DFT results

| Formula | Space group | Case | Theory | Remark | Calculated E_gap [eV] |
|---|---|---|---|---|---|
| Ge₃Si₃N₈ | C2, no. 5 | +1.5% isotropic strain within the (001) plane | PBE+D3 | - | 2.79 |
| Sc₂CO | R3̄m, no. 166 | +1.6% isotropic strain within the (0001) plane | r2SCAN meta-GGA | doubtful: the gap is so narrow that the bands may be crossed or inverted | 0.08 |